Compound, Space group, Theory, Remark, Mean atomic volume [Å3/atom]
MnPtNi₂, "I4̄m2, No. 119", DFT-r2SCAN, not the ground state, 12.7